{"compound": "reaction [ReO3(OH)(H2O)] + C3H4O4 ⇌ [ReO3(C3H3O4)(H2O)2] in aqueous solution", "system": "ligand, in any protonation state: malonate", "method": "PBE0-D3(BJ)/SMD//B3LYP-D4 with 12 explicit outer waters", "remark": "not checked against measurements, and ωB97M-V/SMD's mean absolute error on binding constants is 2.5 log units; a species may have a lower form", "logarithmic equilibrium constant log K at 25 °C": -4.6}
{"compound": "substitution step from [Sb(OH)3] + H4SiO4 to [Sb(H3SiO4)(OH)2] + H2O in water", "system": "ligand, in any protonation state: silicate", "method": "DLPNO-CCSD(T)/CBS//B3LYP-D4 plus ωB97M-V/SMD solvation with no outer waters", "remark": "not checked against measurements, and ωB97M-V/SMD's mean absolute error on binding constants is 9.3 log units", "logarithmic equilibrium constant log K at 25 °C": 0.1}
{"compound": "reaction [TeO(OH)2(H2O)] + C2H4O2 ⇌ [Te(C2H3O2)(OH)3(H2O)] in aqueous solution", "system": "ligand, in any protonation state: acetate", "method": "PBE0-D3(BJ)/SMD//B3LYP-D4 with no outer waters", "remark": "not checked against measurements, and ωB97M-V/SMD's mean absolute error on binding constants is 9.3 log units", "logarithmic equilibrium constant log K at 25 °C": 1.6}
{"compound": "formation of [WO2(C3H2O4)2]²⁻ and 2 H2O from [WO2(C3H2O4)(OH)2]²⁻ and C3H4O4 in aqueous solution", "system": "ligand, in any protonation state: malonate", "method": "LC-ωPBE-D3(BJ)/SMD//B3LYP-D4 with no outer waters", "remark": "not checked against measurements, and ωB97M-V/SMD's mean absolute error on binding constants is 9.3 log units", "logarithmic equilibrium constant log K at 25 °C": 6.9}